Simulation summary

amorphous InGaZnO4 with a low mass density of 5.53 g cm⁻³, Zn atom (neighbours O at 1.92, 2.08, 2.11, 2.12 and 2.17 Å; nearest metal Ga at 2.90 Å; 2.27 Å from the defect) at interstitial H (charge +1; as a hydroxyl; nearest metals Zn at 2.3 Å, Zn at 2.4 Å, In at 2.5 Å, Ga at 2.7 Å and Ga at 3.4 Å)
functional: HSE06 ΔSCF on r²SCAN geometries
remark: not checked against measurements; a learned potential made the glass; without the cell's charged background, about 0.2 eV higher per unit of positive charge
core-level Zn 2p binding-energy shift (relative to its element's mean in the defect-free film): 0.18 eV